Calculated properties

Calculations on an O atom (bonded to 2 Ga and 1 Zn at 1.81 to 1.93 Å) in amorphous InGaZnO4 of low density (4.75 g/cm³) (defect-free, quenched sample 1) with LAK on r2SCAN geometries (remark: such values missed their lab check; a learned potential made the glass) yield a quadrupole coupling C_Q of ¹⁷O of 4.74 MHz.